Q: What does r²SCAN give for FeAl2 in No. 63?
A: The permittivity at 633 nm (ε1) is 8.1 and the permittivity at 633 nm (ε2) is 19.